Simulation summary

Task: estimate the RPBE//r2SCAN+rVV10 result for the ligand transfer F* + TiCl4 → Cl* + TiFCl3, which hands Cl to a top Hf atom (originally bonded to 5 F and 3 O; already with 2 Cl in place of as many F; already 2.8 Å from its original site) on fluorinated (-111)-oriented slab of monoclinic HfO2 with 18.3 × 10¹⁴ fluorine atoms per cm² (simulation cell with a 1.31 nm² cross-section parallel to the surface) (remark: r2SCAN+rVV10 missed its lab check on barriers; a higher saddle may lie on the way; a ligand has nearly transferred in the adsorbed state; a lower path may exist; the barrier may be largely the molecule's release from another site; the starting surface has a lower form; the surface is metastable, as it has a lower form).
Answer: activation energy E_a, referenced to the adsorbed state 1.21 eV

Q: What does HSE06-D3(BJ)//r2SCAN+rVV10 give for the etch step (*O)TiF3 + HF(g) + H2O(g) → *OH + H2O(g) + TiF4(g) (HF breaking the last Ti-O back bond, with H2O as the proton's relay; once the site has reacted with 2 HF; Ti in place of the reacting Si atom; the site also has a dative bond to *OH) on α-cristobalite SiO2(101) slab terminated by 4.9 single Si–OH groups per nm² of surface (computational cell spanning 1.63 nm² in the surface plane) (remark: r2SCAN+rVV10 missed its lab check on barriers; a higher saddle may lie on the way; the saddle covers only a later part of the step)?
A: The forward barrier from the adsorbed state is 0.78 eV.

Task: estimate the r2SCAN+rVV10 result for the reaction Ga(C2H5)3(g) → Ga(C2H5)2* + C2H5* (dissociative adsorption; Ga(C2H5)2 goes to the As atom and C2H5 to the Ga atom) at two top atoms that face each other across a trough (bare Ga and bare As) on clean (110) surface of GaAs (cell cross-section 1.35 nm² parallel to the surface) (remark: this method missed its lab check on barriers).
Answer: E_a (relative to the adsorbed state) 0.02 eV, ΔE‡ measured from the infinitely separated reactants -1.32 eV, barrier for the reverse reaction 0.20 eV and overall kinetic barrier (largest cumulative energy climb between any state and a later one) 0.02 eV

Task: estimate the rev-vdW-DF2//r2SCAN+rVV10 result for the reaction ZrCl4 → ZrCl3* + Cl* (dissociative adsorption) on bare TiO2(101) in the anatase structure (calculated in a cell of 1.16 square nanometers) (remark: r2SCAN+rVV10 missed its lab check on barriers; a higher saddle may lie on the way).
Answer: forward barrier from the adsorbed state 0.86 eV, energy of the activated complex with the isolated reactants taken as zero -1.36 eV and activation energy of the backward reaction 0.23 eV

Task: estimate the HSE06-D3(BJ)//r2SCAN+rVV10 result for the etch step (*N)2(*NH)SiF + H2O(g) → (*N)(*NH)SiF(OH) + *NH (H2O breaking the Si-N back bond (to *N)) on a-Si3N4 (4.3 F nm⁻², 4.3 NH nm⁻²) (1.16 nm² slab cell, reaction at the Si with starting bonds of 1.59 Å to F and 1.69, 1.80 and 1.84 Å to N, of which the 1.84 Å one is cleaved) (remark: r2SCAN+rVV10 missed its lab check on barriers; its edge-sharing tetrahedra may be unusually reactive; one patch of a glass that a learned potential made; one site of one small amorphous model; the surface is metastable, as it has a lower form).
Answer: forward barrier from the adsorbed state 1.38 eV, transition-state energy minus the sum of the isolated reactant energies 0.76 eV and reverse activation barrier 2.73 eV

Task: estimate the rev-vdW-DF2//r2SCAN+rVV10 result for the etch step (*Si)(*SiH)SiCl2 + HCl(g) → (*Si)SiCl3 + *SiH2 (HCl breaking the Si-Si chain bond; once the site has reacted with 1 HCl) on hydrogen-terminated silicon (110) with one Si-H bond per top-layer atom (computational cell spanning 1.25 nm² in the surface plane) (remark: r2SCAN+rVV10 missed its lab check on barriers).
Answer: forward barrier from the adsorbed state 1.55 eV

Task: estimate the r2SCAN+rVV10 result for the ligand transfer F* + Si(CH3)3(NMe2) → NMe2* + SiF(CH3)3, which hands NMe2 to a top Al atom (originally bonded to 5 F) on five-coordinate site of α-AlF3(01-12) (simulation cell with a 1.92 nm² cross-section parallel to the surface) (remark: this method missed its lab check on barriers).
Answer: activation energy E_a, referenced to the adsorbed state 1.46 eV, relative energy of the transition state, with the separated reactants as zero -0.10 eV and reverse reaction barrier with the products still adsorbed 0.54 eV

Task: estimate the HSE06-D3(BJ)//r2SCAN+rVV10 result for the reaction O-H* + O-ZnMe* → (O)2Zn* + CH4 (later ligand exchange; following O-H* + ZnMe2 → O-ZnMe* + CH4; the grafted Zn is bonded to one O and one OH of the surface) on hydroxylated wurtzite ZnO(0001), with 5.6 bridging OH per nm² (1.08 nm² cell) (remark: r2SCAN+rVV10 missed its lab check on barriers; may be largely strain; the polar slab has an unscreened field).
Answer: activation energy E_a 1.65 eV and E(TS) − E(adsorbed products) 0.67 eV

Q: What does r2SCAN+rVV10 give for the etch step (*Ge)(*GeF)2GeF + F(g) → (*GeF)2GeF2 + *Ge• (F• breaking the Ge-Ge back bond) on Ge(110), with one F on each top Ge atom (1.36 nm² cell) (remark: this method missed its lab check on barriers; no saddle was found; semilocal DFT tends to lower or remove radicals' barriers)?
A: The reaction barrier with respect to the path's starting point is 0.00 eV.

Task: estimate the r2SCAN+rVV10 result for the reaction Si-O + NH3 → Si-NH2 + H-O of one molecule with one Si-O bond in Y2Si2O7 glass (for one 1.61 Å Si–O bond chosen for a low-energy transition state, attacked Si bonded to 4 O, leaving O bonded to 1 Si and 2 Y at 120° and 130° to that bond) (remark: barely checked against measurements; a learned potential made the glass; other bonds change too; probably about 0.2 eV too low, to judge by coupled cluster on molecules; the search is unsure in glasses with a metal; includes the molecule's move from another atom, where it may react more easily; the attacked bond doesn't fully break; a higher saddle may lie on the way).
Answer: E_a (from the molecule's lowest state next to the bond) 1.46 eV

Task: estimate the RPBE//r2SCAN+rVV10 result for the etch step (*Si)SiCl3 + *Ge-Cl → *Si-*Ge + SiCl4(g), where the two that stay were already bonded before the step (SiCl4 leaving, with a neighbour's Cl; once the site has reacted with 2 HCl) on Cl-terminated Si0.5Ge0.5(100)-(2×1) with one Cl per dimer atom (site: Si, initial bonds (Å): Cl 2.04, Cl 2.04, Cl 2.04, Si 2.38, bond broken: 2.38 Å, cell area: 1.22 nm²) (remark: r2SCAN+rVV10 missed its lab check on barriers; includes the strain of a crowded layer; one random arrangement of the alloy).
Answer: ΔE‡ 0.75 eV

Q: What does r2SCAN+rVV10 give for the reaction O-Zr(OtBu)3* + H2O → O-Zr(OH)(OtBu)2* + tBuOH (co-reactant's ligand exchange; following O-H* + Zr(OtBu)4 → O-Zr(OtBu)3* + tBuOH; the grafted Zr is bonded to two O of the surface) on hydroxylated monoclinic-phase ZrO2(-111) at 4.5 bridging OH per nm² (calculated in a cell of 1.33 square nanometers) (remark: this method missed its lab check on barriers; a higher saddle may lie on the way; the barrier may be largely the molecule's release from another site)?
A: The forward barrier from the adsorbed state is 1.05 eV, the energy of the activated complex with the isolated reactants taken as zero is -0.21 eV, the E(TS) − E(adsorbed products) is 0.52 eV and the largest energy rise from any state to any later state along the reaction coordinate, including product desorption is 1.12 eV.

Q: What does RPBE//r2SCAN+rVV10 give for the reaction Ti(NMe2)3* → Ti(NMe2)2* + NMe2* (further dissociation; following Ti(NMe2)4 → Ti(NMe2)3* + NMe2*; the grafted Ti is bonded to four W of the surface) on W(110) clean surface (cell cross-section 1.13 nm² parallel to the surface) (remark: not checked against measurements)?
A: The barrier height is 0.28 eV and the barrier for the reverse reaction is 0.39 eV.

Task: estimate the PBE0-D3(BJ) on r2SCAN+rVV10 geometries result for the reaction C-C + HBr → C-Br + H-C of one molecule with one C-C bond in a-C:H (36 at.% H, C96H54) (at one 1.58 Å bond picked for a low transition state, with the attacked C bonded to 4 C, and the leaving C to 1 H and 2 C at angles of 110° and 125° to the bond) (remark: barely checked against measurements; the glass is a bond-switching model; probably about 0.2 eV too low, to judge by coupled cluster on molecules; the molecule is no longer intact at the start; a higher saddle may lie on the way).
Answer: E_a (from the molecule's lowest state next to the bond) 1.81 eV

Q: What does rev-vdW-DF2//r2SCAN+rVV10 give for the reaction SiH4(g) → SiH3* + H* (dissociative adsorption; SiH3 goes to the Sb atom and H to the Al atom) at two bonded surface atoms (bare Al and bare Sb) on clean (110) surface of AlSb (cell cross-section 1.61 nm² parallel to the surface) (remark: r2SCAN+rVV10 missed its lab check on barriers)?
A: The E_a (relative to the adsorbed state) is 1.05 eV, the ΔE‡ measured from the infinitely separated reactants is 0.71 eV, the barrier for the reverse reaction is 1.22 eV and the overall kinetic barrier (largest cumulative energy climb between any state and a later one) is 1.05 eV.

Q: What does ωB97M-V//r2SCAN+rVV10 give for the ligand transfer F* + SiCl3(CH3) → Cl* + SiFCl2(CH3), which hands Cl to a top Zn atom (originally bonded to 5 F) on (110)-oriented ZnF2 surface (simulation cell with a 1.65 nm² cross-section parallel to the surface) (remark: r2SCAN+rVV10 missed its lab check on barriers)?
A: The activation energy E_a, referenced to the adsorbed state is 0.74 eV, the relative energy of the transition state, with the separated reactants as zero is -0.21 eV and the reverse reaction barrier with the products still adsorbed is 1.02 eV.

Q: What does rev-vdW-DF2//r2SCAN+rVV10 give for the reaction Te (adatom) + P (top layer) → Te (top layer) + P (adatom) (an adatom's exchange into the top layer) on clean (110) surface of InP (cell cross-section 1.47 nm² parallel to the surface) (remark: not checked against measurements)?
A: The barrier height is 0.90 eV and the barrier for the reverse reaction is 0.69 eV.

Q: What does rev-vdW-DF2//r2SCAN+rVV10 give for the etch step (*C)3Si• + C2F6(g) → (*C)3SiF + CF3(CF2)(g) (the dangling bond taking F from C2F6) on (0001) face of 4H-SiC with one hydrogen atom bonded to every surface silicon atom (computational cell spanning 0.98 nm² in the surface plane) (remark: r2SCAN+rVV10 missed its lab check on barriers; on the hexagonally stacked one of this polytype's two terraces; semilocal DFT tends to lower or remove radicals' barriers)?
A: The forward barrier from the adsorbed state is 0.72 eV, the transition-state energy minus the sum of the isolated reactant energies is 0.53 eV, the E(TS) − E(adsorbed products) is 1.93 eV and the overall activation barrier including desorption (largest uphill energy difference from any state to a later one) is 0.72 eV.

Q: What does RPBE//r2SCAN+rVV10 give for the reaction GaCH3(g) + H* → GaH(CH3)* (insertion in a surface bond) at a surface Sn atom next to Ge on hydrogen-covered germanium (001) 2×1 surface (cell cross-section 2.56 nm² parallel to the surface) (remark: not checked against measurements)?
A: The E_a (relative to the adsorbed state) is 0.27 eV, the ΔE‡ measured from the infinitely separated reactants is 0.28 eV and the barrier for the reverse reaction is 1.29 eV.

Q: What does r2SCAN+rVV10 give for the reaction H2(g) + CH3* → H* + CH4(g) (exchange with a surface group; the molecule's H atom bonds to the surface group's C atom, and the rest of the molecule stays on the surface) at a surface In atom on otherwise clean InN(11-20) (a neighbouring N bears H, 1.40 nm² cell) (remark: not checked against measurements)?
A: The E_a (relative to the adsorbed state) is 1.17 eV, the ΔE‡ measured from the infinitely separated reactants is 1.03 eV, the reverse activation barrier measured from the adsorbed final state is 1.32 eV and the overall barrier height, largest energy difference between any state and a later, higher one, counting desorption is 1.17 eV.

Q: What does RPBE//r2SCAN+rVV10 give for the reaction O-H* + Ti(OiPr)4 → O-Ti(OiPr)3* + iPrOH (first ligand exchange) on chlorinated α-Al2O3(0001) with 5.1 terminal Cl/nm² and 5.1 bridging OH/nm² (cell cross-section 1.37 nm² parallel to the surface) (remark: r2SCAN+rVV10 missed its lab check on barriers; a higher saddle may lie on the way; a lower path may exist; the saddle covers only a later part of the step)?
A: The E_a from an intermediate is 5.78 eV and the ΔE‡ measured from the infinitely separated reactants is 5.18 eV.